Calculated properties

At the PBE level, L10 PtZn (ε<sub>biax</sub> = +1% in the (001) plane, all other strains zero) shows a density of states within about 0.2 eV of the Fermi level of 0.219 states/eV per atom, a mean Fermi velocity of 11.02 10⁵ m/s, an energy relative to the unstrained cell of 2.768 meV/atom and a mean in-plane stress, positive in tension of 3.608 GPa.
According to RPBE, TaAl [#166] has a density of states within about 0.2 eV of the Fermi level of 0.639 states/eV per atom and a mean Fermi velocity of 4.748 10⁵ m/s.
According to PBE, Pt<sub>6</sub>BiSb [#107] (remark: doubtful) has a density of states within about 0.2 eV of the Fermi level of 0.253 states/eV per atom.
At the r2SCAN+rVV10 level, Ba2Sb [I4/mmm] (+5.4% shear strain between [110] and [001]) shows a density of states within about 0.2 eV of the Fermi level of 0.465 states/eV per atom.
According to LDA, CdO [#129] (remark: doubtful) has a density of states within about 0.2 eV of the Fermi level of 0.148 states/eV per atom.
At the PBE level, Ti6GaPb [P-6m2] (at 4 GPa) (remark: doubtful) shows a density of states within about 0.2 eV of the Fermi level of 0.828 states/eV per atom.
At the LDA level, Al<sub>2</sub>TeS [#69] (keeping the Ga<sub>2</sub>TeS lattice) shows a density of states within about 0.2 eV of the Fermi level of 0.105 states/eV per atom.
According to r2SCAN+rVV10, PbReS<sub>2</sub>Se<sub>2</sub> [#156] has a density of states within about 0.2 eV of the Fermi level of 0.721 states/eV per atom.
According to PBE, rocksalt HfC (-3% isotropic strain within the (110) plane) has a density of states within about 0.2 eV of the Fermi level of 0.141 states/eV per atom, an energy relative to the unstrained cell of 41.99 meV/atom and a mean in-plane stress, positive in tension of -18.14 GPa.
According to LDA, MoN [#194] has a density of states within about 0.2 eV of the Fermi level of 0.367 states/eV per atom.
At the PBEsol level, Au shows a density of states within about 0.2 eV of the Fermi level of 0.286 states/eV per atom, a mean Fermi velocity of 13.36 10⁵ m/s, a shear modulus (Hill average) of 25.43 GPa, a Young's modulus (Hill average) of 72.74 GPa, an elastic constant C11 of 191.9 GPa and an elastic constant C12 of 163.6 GPa. As measured, it has a shear modulus of 28 GPa (fcc, 293 K), a Young's modulus of 78 GPa (fcc), a C11 of 186 GPa (fcc) and a C12 of 163.1 GPa (single crystal, 300 K, adiabatic).
According to PW91, TiTa<sub>2</sub>Si<sub>6</sub> [#21] (-0.8% uniaxial deformation along [100]) has a density of states within about 0.2 eV of the Fermi level of 0.237 states/eV per atom.
At the r2SCAN level, Ni<sub>6</sub>GeSi [#123] (remark: doubtful) shows a density of states within about 0.2 eV of the Fermi level of 0.468 states/eV per atom.
According to PBEsol, Zr<sub>2</sub>TiPdSi<sub>4</sub> [#6] (-1.2% isotropic strain within the (010) plane) has a density of states within about 0.2 eV of the Fermi level of 0.598 states/eV per atom, an energy relative to the unstrained cell of 3.330 meV/atom and a mean in-plane stress, positive in tension of -2.666 GPa.
According to PBEsol, ZrPb [#221] (keeping the LiPb lattice) has a density of states within about 0.2 eV of the Fermi level of 1.343 states/eV per atom.
According to PBE, Li<sub>2</sub>Ag<sub>2</sub>Sn<sub>2</sub>Sb<sub>3</sub>As [#42] (-0.8% isotropic strain within the (100) plane) has a density of states within about 0.2 eV of the Fermi level of 0.167 states/eV per atom, an energy relative to the unstrained cell of 0.716 meV/atom and a mean in-plane stress, positive in tension of -0.541 GPa.